DFT results

Compound; Space group; Case; Theory; Remark; Result; measured
In₃GaSeS₃; Pm; -2% isotropic strain within the (001) plane; PET-OMat-S (machine-learned potential); -; lowest optical phonon at the zone centre (negative if imaginary) 45.21 cm⁻¹; -
Fe₂CuAl₃; P4/mmm; +0.75% strain applied along the [110] axis; GGA-PBEsol; -; lowest optical phonon at the zone centre (negative if imaginary) 148.5 cm⁻¹; -
In₄Ga₃P₃As₄; R3m; -1.5% strain applied along the [0001] axis; PET-OMat-S (machine-learned potential); -; "energy relative to the unstrained cell 1.850 meV/atom; uniaxial stress, positive in tension -1.526 GPa"; -
ZrTiTe₄Br₄; C2; -; HSE06+D3(BJ); -; "theoretical smallest direct gap 0.536 eV; hole mass (harmonic mean over directions) 0.741 m_e"; -
GaAl₂Sb₃; Imm2; -; revM06; -; theoretical band gap 2.6 eV; -
GaAlAs₂; P3m1; -; r²SCAN; -; volume 23 Å³ per atom; -
IrPtCu₂; P4mm; -; HSE; -; "density of states within about 0.2 eV of the Fermi level 0.641 states/eV per atom; mean Fermi velocity 4.448 10⁵ m/s"; -
In5AlP6; Pmm2; -; r²SCAN; -; energy of formation -0.4 eV per atom; -
MgZn₂SSe₂; P3m1; -; WC; -; volume 18 Å³ per atom; -
BaTeSe2; P4mm; -2% biaxial strain in the (001) plane; r²SCAN; -; "lattice constant a 5.305 Å; lattice constant c 4.384 Å; density 5.692 g/cm³; mean distance to the nearest neighbour 2.911 Å; shortest distance from Se to its first shell of neighbours 2.741 Å; longest distance from Se to its first shell of neighbours 2.741 Å"; -
InGa3N2As2; R3m; -; r²SCAN; without LO-TO splitting; top optical phonon 573 cm⁻¹; -
sulfur dioxide (SO₂); P2₁2₁2₁; -; vdW-DF-C09; -; lowest optical phonon at the zone centre (negative if imaginary) 68.52 cm⁻¹; -
carbon (C); Fd3̄m; -1% strain applied along the [110] axis; rSCAN; -; theoretical smallest direct gap 5.653 eV; unstrained C (diamond, Fd-3m): smallest direct gap = 7.3 eV (298 K)
NaLi₃Be₂S₄; Cm; under 2 GPa; PET-OMAD-S (machine-learned potential); -; lowest optical phonon at the zone centre (negative if imaginary) 124.0 cm⁻¹; -
CdZn3S3Te; P3m1; -; Stillinger-Weber (force field); -; "shear modulus (Hill average) 37.73 GPa; Young's modulus (Hill average) 99.63 GPa; elastic constant C11 165.6 GPa; elastic constant C12 76.25 GPa; elastic constant C13 57.19 GPa; elastic constant C33 129.5 GPa"; -
Ta₃Cu₂; I4/mmm; -; GGA-PBEsol; -; "density of states within about 0.2 eV of the Fermi level 0.568 states/eV per atom; shear modulus (Hill average) 72.26 GPa; Young's modulus (Hill average) 193.2 GPa; elastic constant C11 256.8 GPa; elastic constant C12 183.0 GPa; elastic constant C13 149.1 GPa"; -